Computed values

## cubic diamond (carbon), substitutional I
DD-RSH-CAM results
distance between I and its nearest neighbor C in the +2 charge state: 1.89 angstrom
I displacement from the ideal lattice site, charge state +2: 0.14 angstrom
distance between I and its nearest neighbor C in the +1 charge state: 1.91 angstrom
I displacement from the ideal lattice site, charge state +1: 0.27 angstrom

## a-In–Ga–Zn–O with cation ratio In:Ga:Zn = 1:1:2, O atom (bonded to 2 In and 1 Zn; 3.17 Å from the defect) at an O vacancy holding one H (charge +1; as H on metal; the missing O was bonded to 1 Ga and 2 Zn; nearest metals Ga at 1.9 Å, Zn at 1.9 Å, Zn at 2.5 Å, Ga at 3.3 Å and Zn at 3.4 Å)
LAK on r2SCAN geometries results
remark: such values missed their lab check; a learned potential made the glass
¹⁷O QCC (C_Q): 4.85 MHz

## CH3_ad on the IrAl(110) facet terminated by both Al and Ir and already bearing CH2CHCH2 at a surface density of 2.9 nm⁻², 1.02 nm² cell
r2SCAN+rVV10//rev-vdW-DF2 results
remark: the same calculation in rev-vdW-DF2 missed its lab check on clean surfaces
adsorption energy, with more negative values meaning stronger binding: -1.96 eV
adsorption energy difference from the bare surface (positive if weaker): -0.03 eV

## AlN in F-43m, Mg on Al's site at the intrinsic stacking fault on (111), charge -1
r2SCAN (VASP) results
Q_Bader(Mg), site nearest the fault plane: 1.6 e
distance from Mg on the site closest to the fault plane to its nearest N neighbor: 2.017 angstrom
off-site shift Δr(Mg) at the site closest to the fault: 0.01 angstrom
Bader charge on Mg in the bulk-like region far from the fault: 1.6 e
smallest magnesium–nitrogen separation well away from the fault: 2.022 angstrom
Mg off-site displacement (far from the fault plane): 0.01 angstrom